DFT results

Al5 Fe4 Pt1 [No. 123] was studied in MACE-MPA-0 (machine-learned potential), where its shear modulus (Hill average) equals 82.75 GPa, its Young's modulus (Hill average) equals 210.6 GPa, its elastic constant C11 equals 199.3 GPa, its elastic constant C12 equals 128.1 GPa, its elastic constant C13 equals 122.3 GPa and its elastic constant C33 equals 247.5 GPa.

Hf3 O10 Sn2 [No. 166] was studied in PET-OMat-S (machine-learned potential), where its shear modulus (Hill average) equals 88.81 GPa, its Young's modulus (Hill average) equals 234.9 GPa, its elastic constant C11 equals 356.2 GPa, its elastic constant C12 equals 148.3 GPa, its elastic constant C13 equals 188.5 GPa and its elastic constant C33 equals 243.3 GPa.

Within DFT-PBEsol, Au6BBi2 [Fm-3m] is found to have a shear modulus (Hill average) of 8.94 GPa, a Young's modulus (Hill average) of 26.22 GPa, an elastic constant C11 of 156.3 GPa, an elastic constant C12 of 116.9 GPa, an elastic constant C44 of 4.93 GPa and a Poisson's ratio (Hill average) of 0.466.

Cd3 Ir4 Si1 [No. 139] was studied in PET-MAD-S 1.6 (machine-learned potential), where its shear modulus (Hill average) equals 47.56 GPa, its Young's modulus (Hill average) equals 131.2 GPa, its elastic constant C11 equals 285.4 GPa, its elastic constant C12 equals 131.9 GPa, its elastic constant C13 equals 147.2 GPa and its elastic constant C33 equals 215.6 GPa.